Simulation summary

r2SCAN run on Cd6ZnHgSe8 in P1 finished: E_f = -0.7 eV per atom
PBEsol run on Zr2CN in R-3m finished: E_f = -1.5 eV per atom
r2SCAN run on Pd3PtS4 in Fmmm finished: E_f = -0.5 eV per atom
WC run on Fe3Ni2 in C2/m (remark: doubtful: it includes the strain energy of another functional's geometry) finished: E_f = 0.0 eV per atom
PBEsol run on titanium monosilicide in Cmmm finished: E_f = -0.6 eV per atom; vs measured: TiSi (Pnma): formation enthalpy = -39.2 kcal/mol (298 K)
SCAN run on YScN2 in P4/nmm (remark: doubtful: it includes the strain energy of another functional's geometry) finished: E_f = -2.1 eV per atom
PET-OMAD-S (machine-learned potential) run on Sb4Sn3Ge5 in P2 finished: E_f = 0.1 eV per atom
PBE run on MnNiTe2 in P-3m1 (remark: doubtful: it includes the strain energy of another functional's geometry) finished: E_f = -0.1 eV per atom
PBEsol run on CoCuO4 in Cmmm (remark: doubtful) finished: E_f = -0.6 eV per atom
PBEsol run on Sn3PbSe3S in P4/mmm finished: E_f = -0.5 eV per atom
rev-vdW-DF2 run on Ta3Ge4Si2 in C222 finished: E_f = -0.2 eV per atom
r2SCAN run on In3GaN4 in Cm (remark: doubtful: it includes the strain energy of another functional's geometry) finished: E_f = -0.2 eV per atom
PET-MAD-S 1.6+D3(BJ) (machine-learned potential) run on TiMo3S6Se2 in Cm, sheet, 1 layer finished: E_f = -1.0 eV per atom
PBEsol run on NbW3Te4Se4, two-dimensional crystal finished: E_f = -0.4 eV per atom
PBEsol run on Sc4AlGaN6 in Cmmm finished: E_f = -1.6 eV per atom
r2SCAN run on In2AlAs3 in Pm finished: E_f = -0.5 eV per atom
PET-OMat-S (machine-learned potential) run on Co3AlFe2 in P-3m1 finished: E_f = -0.2 eV per atom
PET-MAD-S 1.6 (machine-learned potential) run on HfZrTaSe6 in P312, two-dimensional crystal, 1-layer slab (remark: doubtful: it includes the strain energy of another functional's geometry) finished: E_f = -1.3 eV per atom
PET-OMat-S (machine-learned potential) run on TiNb3C2N2 in P-6m2 finished: E_f = -0.9 eV per atom
LDA run on ZrGe2Si3N8 in Pm (remark: doubtful: it includes the strain energy of another functional's geometry) finished: E_f = -1.1 eV per atom
PBEsol run on MgGaAl14 in R-3m (remark: doubtful: it includes the strain energy of another functional's geometry) finished: E_f = 0.0 eV per atom
LAK run on LaScTa2O8 in C222 (remark: doubtful: it includes the strain energy of another functional's geometry) finished: E_f = -3.5 eV per atom
r2SCAN run on cadmium monoantimonide in Pbca (remark: doubtful: it includes the strain energy of another functional's geometry) finished: E_f = -0.1 eV per atom; vs measured: formation enthalpy = -14.4 kJ/mol (298 K)
LDA run on ZrSSe in P3m1, two-dimensional crystal, 1-layer slab finished: E_f = -1.5 eV per atom
PBE run on TiNbRu2 in P4/mmm (remark: doubtful: it includes the strain energy of another functional's geometry) finished: E_f = -0.5 eV per atom
revPBE run on SnMoSe2S2 in Pm (remark: doubtful: it includes the strain energy of another functional's geometry) finished: E_f = -0.3 eV per atom
r2SCAN+rVV10 run on TaWSe4 in Cm, two-dimensional crystal, 1-layer slab (remark: doubtful: it includes the strain energy of another functional's geometry) finished: E_f = -0.7 eV per atom
r2SCAN run on InGaSe2 in I4/mcm finished: E_f = -0.6 eV per atom
PET-OMAD-S (machine-learned potential) run on Hf5Zr2NbN8 in Pm finished: E_f = -1.9 eV per atom
PET-MAD-S 1.6 (machine-learned potential) run on TaWMo in Fmm2 finished: E_f = -0.1 eV per atom
PET-OMat-S (machine-learned potential) run on WMoSTe3 in Imm2 (remark: doubtful: it includes the strain energy of another functional's geometry) finished: E_f = -0.3 eV per atom
revTPSS run on ZrTiRe4 in P63mc (remark: doubtful: it includes the strain energy of another functional's geometry) finished: E_f = -0.3 eV per atom